DFT results

- amorphous Ga₂O₃ (a-Ga₂O₃), Ga atom (neighbours O at 1.87, 1.92 and 1.94 Å; nearest metal Ga at 2.88 Å; 1.91 Å from the defect) with the most spin in its sphere at an O vacancy (charge +1; the missing O was bonded to 2 Ga; nearest metals Ga at 1.7 Å, Ga at 1.9 Å, Ga at 3.0 Å, Ga at 3.5 Å and Ga at 3.6 Å): r2SCAN meta-GGA (remark: not checked against measurements; a learned potential made the glass; this method's Ga and In couplings were 30 to 70% too small in two measured radicals; the isotropic part lacks core polarization; this form is never the stable one in HSE06) isotropic ⁶⁹Ga hyperfine coupling 2947 MHz, principal ⁶⁹Ga hyperfine value (smallest in size) 2874 MHz, principal ⁶⁹Ga hyperfine value (middle in size) 2875 MHz, principal ⁶⁹Ga hyperfine value (largest in size) 3093 MHz